Formula, Space group, Method, Result
CaMgSi2O6 diopside, -, r2SCAN, separation between the STH level and the top of the valence band 2.25 eV; self-trapping energy of the hole polaron 0.909 eV
γ-PbGe4O9, -, r2SCAN, separation between the STH level and the top of the valence band 2.25 eV; self-trapping energy of the hole polaron 0.85 eV
In2(CN2)3, R-3c, r²SCAN+rVV10, separation between the STH level and the top of the valence band 0.89 eV; self-trapping energy of the hole polaron 0.224 eV
RbKSiS3, C2/m, r2SCAN, separation between the STH level and the top of the valence band 1.37 eV; self-trapping energy of the hole polaron 0.459 eV
BiNbO4, Pbcn, r2SCAN, separation between the STH level and the top of the valence band 0.89 eV; self-trapping energy of the hole polaron 0.13 eV
hexagonal perovskite BaNiO3, -, r2SCAN, separation between the STH level and the top of the valence band 0.76 eV; self-trapping energy of the hole polaron 0.25 eV; O-centered hole polaron level depth 0.00 eV
Sr4OF6, P42/nmc, r2SCAN, separation between the STH level and the top of the valence band 2.57 eV; self-trapping energy of the hole polaron 1.23 eV
Ba2MgO3, C2/c, r2SCAN, separation between the STH level and the top of the valence band 1.55 eV; self-trapping energy of the hole polaron 0.549 eV
pyrochlore Y2Hf2O7, Fd-3m, r2SCAN, separation between the STH level and the top of the valence band 1.84 eV; self-trapping energy of the hole polaron 0.587 eV
Sm2O2Te, I4/mmm, r2SCAN, separation between the STH level and the top of the valence band 0.63 eV; self-trapping energy of the hole polaron 0.025 eV
Al2SnO5, Cmcm, r²SCAN+rVV10, separation between the STH level and the top of the valence band 2.67 eV; self-trapping energy of the hole polaron 1.06 eV
CaSiTeO6, P312, r2SCAN, separation between the STH level and the top of the valence band 2.20 eV; self-trapping energy of the hole polaron 0.884 eV
Na3GeO3(NH2), P-1, r2SCAN, separation between the STH level and the top of the valence band 2.34 eV; self-trapping energy of the hole polaron 0.903 eV
wurtzite MgSe, P63mc, r²SCAN+rVV10, separation between the STH level and the top of the valence band 0.73 eV; self-trapping energy of the hole polaron 0.02 eV
Na3YBr6, P21/c, r²SCAN+rVV10, separation between the STH level and the top of the valence band 2.26 eV; self-trapping energy of the hole polaron 0.876 eV
Sr4CdO5, I4/m, r2SCAN, separation between the STH level and the top of the valence band 1.27 eV; self-trapping energy of the hole polaron 0.477 eV
Ba3Mo2O9, R-3c, r2SCAN, separation between the STH level and the top of the valence band 2.12 eV; self-trapping energy of the hole polaron 0.80 eV; O-centered hole polaron level depth 2.12 eV
CaAlO(BO3), Ccc2, r2SCAN, separation between the STH level and the top of the valence band 2.65 eV; self-trapping energy of the hole polaron 1.171 eV
ordered Hf0.75Zr0.25O2, P-1, r2SCAN, separation between the STH level and the top of the valence band 1.28 eV; self-trapping energy of the hole polaron 0.387 eV
CdSeO3, Pnma, r²SCAN+rVV10, separation between the STH level and the top of the valence band 1.34 eV; self-trapping energy of the hole polaron 0.466 eV
K2Y2B2P4O16(OH)2, P-1, r2SCAN, separation between the STH level and the top of the valence band 3.42 eV; self-trapping energy of the hole polaron 1.076 eV
La4Ga6O15, Ima2, r2SCAN, separation between the STH level and the top of the valence band 2.36 eV; self-trapping energy of the hole polaron 1.12 eV
C3H4O2N2, C2/c, r²SCAN+rVV10, separation between the STH level and the top of the valence band 1.23 eV; self-trapping energy of the hole polaron 0.47 eV
Mg6TiO8, Fm-3m, r2SCAN, separation between the STH level and the top of the valence band 1.93 eV; self-trapping energy of the hole polaron 0.578 eV